First-principles data

According to r2SCAN, Pd₂Au₈InSn (P1̄) has a near-Fermi-level density of states (DOS, window half-width ≈ 0.4 eV) of 0.304 states/eV per atom.